Simulation summary

Within ωB97X-D3(BJ), the gas-phase oxidative addition of H2O to Ir(Me-amd)(CO) to give IrH(Me-amd)(OH)(CO) (Me-amd: N,N'-dimethylacetamidinate) is found to have an interatomic distance of the former O–H bond in the product of 3.00 angstrom, a product Mayer bond order for the broken oxygen–hydrogen bond of 0.03, an Ir–O internuclear separation for the product's new bond of 1.96 angstrom, a Mayer bond order (MBO) of the newly formed Ir–O bond in the product of 0.91, an Ir–H internuclear separation for the product's new bond of 1.54 angstrom and a Mayer bond order (MBO) of the newly formed Ir–H bond in the product of 0.95.
Within ωB97X-D3(BJ), the homogeneous gas-phase addition reaction Rh(acac)(1,5-COD) + CH3OH → RhH(CH3O)(acac)(1,5-COD) (acac: acetylacetonate, cod: 1,5-cyclooctadiene) (remark: a species has a lower, rearranged form) is found to have an interatomic distance of the former O–H bond in the product of 2.41 angstrom, a product Mayer bond order for the broken oxygen–hydrogen bond of 0.02, a Rh–O internuclear separation for the product's new bond of 1.97 angstrom, a Mayer bond order (MBO) of the newly formed Rh–O bond in the product of 0.72, a Rh–H internuclear separation for the product's new bond of 1.51 angstrom and a Mayer bond order (MBO) of the newly formed Rh–H bond in the product of 0.86.